Computed values

a-SiO2 (4.1 OH/nm²), etch step (*O)2SiF2 + HCl(g) + NH3(g) → (*O)SiClF2 + *OH + NH3(g) (HCl breaking the Si-O back bond, with NH3 as the proton's relay; once the site has reacted with 1 HF), reacting Si: initial d(Si-F) = 1.57, 1.58 Å, d(Si-O) = 1.60, 1.61 Å, 1.61 Å bond broken, 1.45 nm² supercell by rev-vdW-DF2//r²SCAN+rVV10 (remark: r2SCAN+rVV10 missed its lab check on barriers; a higher saddle may lie on the way; one patch of a glass that a learned potential made; one site of one small amorphous model; the product is barely a minimum; the saddle covers only a later part of the step; the saddle covers only part of the step; the surface is metastable, as it has a lower form) -> reverse barrier (from the adsorbed products) 0.02 eV